## amorphous SiO2 with 1.4 free OH per nm², recoil ejection of Si from the surface, kick along the outward normal to the Si atom, which has 4 Si-O bonds to the surface and lies 1.27 Å below the highest atom, 1.45 nm² cell at 0 K, one trajectory after a recoil of 23.43 eV
r2SCAN molecular dynamics results
remark: a learned potential made the glass
magnetic moment within the Si's atomic spheres (at 43.38 fs): 0.32 μB
magnetic moment within the Si's atomic spheres (at 55.38 fs): 0.39 μB
magnetic moment within the Si's atomic spheres (at 71.88 fs): 0.47 μB
magnetic moment within the Si's atomic spheres (at 88.38 fs): 0.50 μB